| crystal | space group | functional | remark | alloy formation enthalpy from the P4/mmm parent compounds Sr5Bi2O2 and Ca5Bi2O2 [meV per atom] |
|---|---|---|---|---|
| Sr2Ca3Bi2O2 | P-4m2, #115 | r²SCAN50 | doubtful: it includes the strain energy of another functional's geometry | 10.51 |